Calculated properties

PBE0-D3(BJ)//ωB97X-D3(BJ) run on the gas-phase dissociative ionization e⁻ + Zn(NCO)2 → Zn(NCO) + NCO⁺ + 2 e⁻ (remark: not checked against measurements) finished: 0 K thermochemical limit for the reaction = 16.05 eV
ωB97M-V//ωB97X-D3(BJ) run on gas-phase dissociative ionization e⁻ + SnH2(py) → SnH2⁺ (as loosely held pieces) + pyridine + 2 e⁻, py: pyridine (remark: not checked against measurements) finished: 0 K thermochemical limit for the reaction = 8.62 eV